Within HSE06-D3(BJ)//r²SCAN+rVV10, the reaction Si-H* + ZrCp(NMe2)3 → Si-Zr(C5H5)(NMe2)2* + HNMe2 (ligand exchange on a hydrogen-ended surface) on Si0.5Ge0.5(100)-(2×1), with one H on each dimer atom (1.22 nm² cell) (remark: not checked against measurements; a lower path may exist; one random arrangement of the alloy) is found to have an activation barrier (from the adsorbed state) of 0.50 eV, a transition-state energy (relative to the separated reactants) of -0.31 eV, a reverse barrier (from the adsorbed products) of 0.68 eV and an overall barrier (largest rise from any state to a later one, desorption included) of 0.50 eV.

CH2OH adsorbed on Ru(0001) precovered with 1.3 dmpd per nm² (1.59 nm² cell, dmpd: 2,4-dimethylpentadienyl) was studied in optB88-vdW//rev-vdW-DF2 (remark: the same calculation in rev-vdW-DF2 missed its lab check on clean surfaces), where its formation energy (against CH4(g), H2O(g) and H2(g)) equals 0.81 eV.

The S_{N}–C_{B} center in BN (space group F-43m, no. 216) (charge +1, spin 1/2, about C3v symmetry, nucleus: N with 4 B at 1.53 to 1.58 Å, 4.39 Å from the atom with the most spin, mean of 3 alike) was studied in r²SCAN on HSE06 geometries (remark: the sign means little, as η is near 1), where its quadrupole coupling eQVzz/h of ¹⁴N equals 0.43 MHz.

the dissociation of adsorbed Ir(CH2CHCH2)(CO)3 into adsorbed Ir(CH2CHCH)(CO)3 and H on CH2CHCH2-precovered Ir(211) (2.2 CH2CHCH2 per nm²) (surface cell area 1.82 nm²) was studied in harmonic transition-state theory on optB88-vdW//rev-vdW-DF2 (remark: the same calculation in rev-vdW-DF2 missed its lab check on clean surfaces' barriers; it may split as it lands; may be too fast, as any rise to the separated fragments isn't counted), where its log10 of the forward rate constant in s⁻¹ (200 °C) equals 6.8, its log10 of the forward rate constant in s⁻¹ (300 °C) equals 7.8 and its log10 of the forward rate constant in s⁻¹ (400 °C) equals 8.6.

Within PBE0-D3(BJ)//ωB97X-D3(BJ), the gas-phase adduct of Ga(CH3O)F2 with CH3OH preceding protonolysis to Ga(CH3O)2F and HF (2S+1 = 1) (remark: not checked against measurements) is found to have an enthalpy at 298 K relative to the separated reactants of -99.2 kJ/mol.

The removal of one surface atom as SiF3(g) on 4H polytype SiC(11-20), adsorbed F coverage 14.9 nm⁻² on the initially clean surface (1.07 nm² surface cell) was studied in rev-vdW-DF2//r²SCAN+rVV10 (remark: not checked against measurements; a rebuilt layer, which a real surface needn't reach; an upper bound), where its removal energy (at the easiest site found, with any ligands taken from the surface) equals 3.30 eV.

The Zn_{Al}–Mg_{Al} center in α-Al2O3 (ground-state structure at each charge state q) was studied in HSE06 (remark: the supercell may bias an open shell's anisotropy; not checked against measurements), where its lowest principal value of the elastic dipole (positive if it expands the crystal) (charge +1, Fermi level at the valence band top) equals 13.4 eV, its middle principal value of the elastic dipole (positive if it expands the crystal) (charge +1, Fermi level at the valence band top) equals 15.2 eV and its highest principal value of the elastic dipole (positive if it expands the crystal) (charge +1, Fermi level at the valence band top) equals 21.0 eV.

The Ti_{Si}–Mg_{Si} center in beta-Si3N4 (space group P6_3/m, no. 176) (charge -1, C1 symmetry, local vibrational mode: the highest of 4, mostly of atoms other than the defect's Mg) was studied in r²SCAN, where its harmonic wavenumber equals 1204 cm-1 and its harmonic wavenumber (¹⁵N in place of ¹⁴N at an N 1.93 Å from the defect's Mg) equals 1174 cm-1.

Within RPBE//rev-vdW-DF2, SiH2Cl2* → SiH2Cl* + Cl* on the Si-terminated Mo3Si(110) surface with 3.0 CO/nm² preadsorbed (surface cell area 1.35 nm²) (remark: not checked against measurements; an adsorbed state may be short-lived; it may split as it lands) is found to have a reaction energy (each species adsorbed separately) of 0.12 eV.

wurtzite ZnS with Mg on 50% of the cation sites (stress-free, one quasi-random Zn24Mg24S48 cell, uniform polarization reversal through the layered hexagonal structure) was studied in HSE06 on r²SCAN+rVV10 geometries, where its calculated band gap (at the transition state) equals 2.9 eV.

An O atom (bonded to 1 In, 1 Ga and 1 Zn; 3.09 Å from the defect) at an O vacancy holding two H (charge 0; as two H on metals; the missing O was bonded to 2 In, 1 Ga and 1 Zn; nearest metals In at 2.0 Å, In at 2.2 Å, Ga at 2.3 Å, Zn at 2.8 Å and Ga at 3.3 Å) in amorphous mixed oxide of indium, gallium and zinc in the atomic proportions 3:1:2 was studied in r²SCAN (remark: not checked against measurements; a learned potential made the glass; includes a lasting rearrangement of the glass; with the core hole its sign may differ), where its initial-state O 1s binding-energy shift (relative to its element's mean in the defect-free film) equals 0.12 eV and its initial-state O 1s binding-energy shift (relative to the same atom without the defect) equals 0.17 eV.

Within r²SCAN on r²SCAN+rVV10 geometries, a surface Zn atom (bonded to 4 O; 1.2 Å below the adsorbate-free surface's top heavy atom; one of 3 alike) beside the adsorbed product of the step O-H* + InMe2(dmp) → O-InMe(dmp)* + CH4 (dmp = 3-dimethylaminopropyl) on hydroxylated wurtzite ZnO(0001) surface with 5.6 OH per nm² in bridge sites (0.92 nm⁻² coverage) (remark: the slab has an unscreened polarization field; the product may have lower forms) is found to have a Bader charge of Zn (ground state) of 1.29 e, a Bader charge of Zn (with the core hole, counting its charge) of 1.85 e and a range of the initial-state Zn 2p3/2 shifts over the like atoms (highest less lowest) of 0.28 eV.